First-principles data

Task: estimate the r2SCAN result for an O atom (bonded to 1 In, 2 Ga and 1 Zn; 2.61 Å from the defect) at interstitial H (charge -1; as H on metal; nearest metals Zn at 1.7 Å, In at 1.9 Å, Zn at 2.4 Å, In at 3.1 Å and Ga at 3.5 Å) in amorphous InGaZnO4 (a-InGaZnO4) (remark: not checked against measurements; a learned potential made the glass; usually not the lowest form at this charge; without the cell's charged background, about 0.2 eV higher per unit of positive charge; with the core hole its sign may differ).
Answer: O 1s binding energy shift in the initial-state approximation, relative to the O mean in the pristine film 0.20 eV and initial-state O 1s core-level binding energy shift relative to the same atom in the defect-free structure -0.33 eV